1. α-Al₂O₃, point defect Feᵢ, q = +3, S = 1/2, n_def = 1 × 10²⁰ cm⁻³, no scattering by free electrons or holes: r2SCAN + T-matrix and Boltzmann transport (remark: this method missed its lab check on dopants that give free carriers; the defect's scattering is probably a little low; leaves out scattering by the defect's spin or reorientation) mean inverse phonon lifetime at 2 THz from defect-induced force-constant changes alone 2.2 ns⁻¹, mean inverse phonon lifetime at 3 THz from defect-induced force-constant changes alone 11 ns⁻¹, mean inverse phonon lifetime at 4 THz from defect-induced force-constant changes alone 36 ns⁻¹, mean inverse phonon lifetime at 6 THz from defect-induced force-constant changes alone 210 ns⁻¹, mean inverse phonon lifetime at 8 THz from defect-induced force-constant changes alone 230 ns⁻¹, mean inverse phonon lifetime at 12 THz from defect-induced force-constant changes alone 240 ns⁻¹
2. MgO in No. 225, (Sc_Mg–F_O) defect complex, charge +1, spin 1/2, about C2v symmetry, nucleus: F with 5 Mg at 2.08 to 2.24 Å and 1 Sc at 2.26 Å, part of the defect, 2.26 Å from the atom with the most spin: PBEsol on HSE06 geometries (remark: in a test radical the isotropic part was over 25% off the all-electron value) ¹⁹F isotropic hyperfine interaction A_iso 259 MHz, axial component b of the fluorine-19 hyperfine interaction (A∥ = a_iso + 2b) 21.6 MHz
3. P21/c Hf₀.₂₅Zr₀.₇₅O₂ with 6.25% of the cations replaced by Ca, charge-balanced by O vacancies at 3.12% site concentration, cell and ions relaxed to zero stress, single Zr₂₃Hf₇Ca₂O₆₂ SQS cell: DFT (LDA) (remark: not checked against measurements) average ion-clamped dielectric constant ε∞ 5.07
4. ZnInGaO₄ in No. 160, point defect As_O, ordered crystal model, O site in a 1 Ga/3 Zn coordination shell, defect charge q = -1, N_def = 1×10^20 cm^-3, phonon-electron scattering omitted: HSE06 (partly with r2SCAN force constants) + T-matrix and Boltzmann transport (remark: the same calculation in r2SCAN missed its lab check on dopants that give free carriers; the defect's scattering is probably a little low; the change in the bonds probably reaches beyond the atoms calculated; the real, disordered material conducts heat much less well) mean inverse phonon lifetime at 0.5 THz from defect-induced force-constant changes alone 0.031 ns⁻¹, mean inverse phonon lifetime at 1 THz from defect-induced force-constant changes alone 0.62 ns⁻¹, mean inverse phonon lifetime at 1.5 THz from defect-induced force-constant changes alone 5.2 ns⁻¹, mean inverse phonon lifetime at 2 THz from defect-induced force-constant changes alone 37 ns⁻¹, mean inverse phonon lifetime at 3 THz from defect-induced force-constant changes alone 74 ns⁻¹, mean inverse phonon lifetime at 4 THz from defect-induced force-constant changes alone 81 ns⁻¹
5. CdTe:Br (F-43m, N_Br = 4.5×10²⁰ cm⁻³, 3.12% of Te sites), ordered neutral dopants, r2SCAN+rVV10 lattice parameters of the pristine host, spin-orbit coupling neglected: LAK on r2SCAN geometries (remark: not checked against measurements) free-electron density normalized to the dopant density (n/N_dop) 1
6. MgZnSe2 in P-4m2, Fe on Zn's site, an ordered alloy: r2SCAN+rVV10 Bader charge of the Fe atom in charge state +1 1.15 e, Bader charge of the Fe atom in charge state 0 0.99 e
7. In-Ga-O in the amorphous phase (In:Ga at. ratio 1:5), Ga atom (bonded to 4 O; 3.01 Å from the defect) at an O vacancy holding two H (charge 0; as two H on metals; the missing O was bonded to 1 In and 2 Ga; nearest metals Ga at 2.0 Å, In at 2.0 Å, Ga at 2.4 Å, Ga at 3.0 Å and Ga at 3.2 Å): LAK on r2SCAN geometries (remark: such values missed their lab check; a learned potential made the glass; the sign means little, as η is near 1) ⁷¹Ga quadrupole coupling C_Q (eQV_zz/h) -15.6 MHz
8. cubic Y2O3 in Ia-3, Hf on Y's site next to Zr on Y's site, charge +1, spin 1/2, on the Y site with 6 O at a mean 2.28 Å and the Y site with 6 O at a mean 2.28 Å, about C1 symmetry, nucleus: O with 4 Y at 2.23 to 2.30 Å, 4.45 Å from the atom with the most spin: DFT-HSE06 ¹⁷O A-tensor eigenvalue of smallest magnitude -7.63 MHz, intermediate-magnitude principal value of the ¹⁷O hyperfine tensor -7.85 MHz, largest-magnitude principal value of the ¹⁷O hyperfine tensor -17.1 MHz, core contribution to the ¹⁷O Fermi contact term 2.01 MHz
9. AlN(10-10), with one F on each top Al and one H on each top N, after replacing 4.3 N per nm² by 3 F each, 0.93 nm² cell: HSE06//r2SCAN+rVV10 (remark: a rebuilt layer, which a real surface needn't reach) highest occupied energy level in the top half of the slab with respect to vacuum -8.79 eV, vacuum-referenced CBM projected on the upper half of the slab -3.53 eV
10. a parallel bilayer of MgCl2 on SnS2 in AbC AbC stacking, sites lettered from the bottom, anions in capitals, strained to a common lattice: HSE06-D3(BJ) on r2SCAN+rVV10 geometries (remark: not checked against measurements) potential step (top vacuum minus bottom vacuum) 79.5 mV
11. monoclinic HfO₂(1̄11) hydroxylated to 2.3 bridged and 2.3 terminal OH groups/nm², C atom (bonded to 2 H and O, and to O of the surface) of intact adsorbed HCHO, coverage = 0.76/nm2: r2SCAN ΔSCF on r2SCAN+rVV10 geometries (remark: not checked against measurements; a bond of the surface opens) ΔBE(C 1s) vs. C bonded to 2 H and O in HCHO(g) -2.20 eV, initial-state effect on the C 1s BE shift relative to the C atom bonded to 2 H and O in HCHO vapor 0.09 eV, screening contribution to the C 1s CLS relative to gas-phase HCHO (C bonded to 2 H and O) -2.29 eV
12. SiH₃N(CH₃)₂ on NiSi(111) (Ni/Si termination) precovered by N,N′-diisopropylacetamidinate at 1.3 per nm², 1.54 nm² cell, iPr-amd: N,N'-diisopropylacetamidinate: rev-vdW-DF2 (remark: this method missed its lab check on clean surfaces; an adsorbed state may be short-lived; it may split as it lands; the clean surface's cell may differ in width) shift in adsorption energy vs. the clean surface (positive if weaker) 0.60 eV
13. TaO(OH)₂-NHTaO(OH)₂ cluster (model of an oxidised tantalum nitride surface) at the second transition state of aqueous Ta-N cleavage by H₃PO₄, 3 further explicit waters, etchant at 1 mol/L, a path on which the metal first binds the new group; at this point: Ta-O forms: ωB97M-V/SMD//B3LYP-D4 WBI of the Ta–N bond to the leaving group 0.58, IAO partial charge of the central Ta 1.92 e, intrinsic atomic orbital (IAO) charge of the departing nitrogen -0.95 e, Wiberg bond order (WBO) of the forming tantalum–oxygen bond 0.07
14. clean ZnO(101̄0) (wurtzite), reaction SiH(NMe2)3 → SiH(NMe2)2* + NMe2* (dissociative adsorption), 1.34 nm² simulation cell: r2SCAN+rVV10 (remark: this method missed its lab check on barriers; a lower path may exist; crowded by its periodic images; the saddle may be that of another motion) activation barrier relative to the adsorbed state 0.35 eV, ETS − E(separated reactants) -2.11 eV, backward reaction barrier 0.02 eV, effective energy barrier (largest climb from any state to any later state on the path) 0.35 eV
15. beta-Si₃N₄, (Hf_Si–Hf_Si) defect complex, ground-state structure at each charge state q: DFT-HSE06 (remark: not checked against measurements) acceptor ionization energy (0/−1) 4.14 eV, pressure coefficient of the (0/-1) charge transition level with respect to the valence band edge 11 meV/GPa, pressure derivative of the (0/-1) level depth below the conduction-band minimum 3 meV/GPa
16. solid Cr(C5H7O3)3 (C5H7O3 has SMILES COC(=O)C=C(C)[O-]), hypothetical molecular crystal isostructural with its aluminum counterpart, space group P1̄, 2 formula units per primitive cell: r2SCAN-D4//rev-vdW-DF2 (remark: the same calculation in rev-vdW-DF2 missed its lab check on differences between like compounds; melting and decomposition are ignored; this method overstates metal-organics' vapor pressures, on average over tenfold; a very soft mode may overstate the entropy and pressure) decimal logarithm of the saturated vapour pressure in Pa at 25 °C -2.3, decimal logarithm of the saturated vapour pressure in Pa at 75 °C 1.0, decimal logarithm of the saturated vapour pressure in Pa at 125 °C 3.4, decimal logarithm of the saturated vapour pressure in Pa at 175 °C 5.3, T_sub(P_vap = 1 Torr) 370 K
17. Co diffusion along the Σ13 (431)[-111] symmetric tilt grain boundary in fcc Cu: DFT-PBEsol (remark: the same calculation in r2SCAN missed its lab check) total activation energy for diffusion along [1̄11] 1.51 eV, total activation energy for diffusion along [25̄7] 1.51 eV
18. singly coordinated O bonded to one Hf near the a-HfO₂/monolayer WS₂ interface, 2.0 Å deep in a-HfO₂, measured from interface 1: HSE06+D3(BJ) (remark: one site in one model; this method missed its lab check; includes rebonding) configuration coordinate displacement ΔQ for the +1/-1 transition 11.6 amu^½ Å
19. NiAl in No. 221, vacancy-assisted silicon migration, begun from Si on an Ni site and an Ni vacancy, lowest pair configuration with Si relocated to an Al site: RPBE on r2SCAN geometries (remark: not checked against measurements; the host rearranges differently round the pair and the lone vacancy) impurity–vacancy binding energy (positive if attractive) 0.13 eV
20. one F atom replacing one O atom in a-Ga₂O₃, at an O site with original Ga–O bond lengths of 1.79, 1.86 and 1.98 Å: HSE06 (relaxed in HSE06) (remark: a learned potential made the glass; not checked against measurements; one site in one model) Fermi level, counted upwards from the conduction band minimum, at which the ion takes two electrons and parts into a neutral O vacancy and a distant ion (charge +1) -0.45 eV
21. CH₃OH adsorbate on Ru(0001) with an existing adlayer of 1.9 C5H4Me per nm², periodic surface cell of 1.59 square nanometres: RPBE//rev-vdW-DF2 (remark: the same calculation in rev-vdW-DF2 missed its lab check on clean surfaces) adsorbate binding energy (negative = attractive) 0.07 eV
22. solid Cr(C6H6FN)(CO)3 (C6H6FN has SMILES Nc1ccc(F)cc1), crystalline molecular solid, Pnma symmetry, primitive-cell Z = 4: PBE0-D4//rev-vdW-DF2 (remark: the same calculation in rev-vdW-DF2 missed its lab check on differences between like compounds) electronic energy change on sublimation (no vibrational terms) 119.6 kJ/mol, latent heat of sublimation at 298 K 113.0 kJ/mol, D4 dispersion correction to the static sublimation energy 91.9 kJ/mol
23. ordered Hf₀.₅Zr₀.₅O₂ in No. 4, point defect Cd_Zr, atomically ordered alloy: DD-RSH-CAM (remark: this charge state isn't settled) distance between Cd and its nearest neighbor O in the -2 charge state 2.15 Å, off-center displacement of Cd (charge state -2) 0.07 Å
24. surface reaction HCOOH_ads → HCOO_ads + H_ads on Mo(321) with 3.6 × 10¹⁴ cm⁻² of preadsorbed N(CH₃)₂, periodic surface cell of 1.11 square nanometres: optB88-vdW//rev-vdW-DF2 (remark: not checked against measurements) reaction energy at infinite separation of the adsorbed species -1.42 eV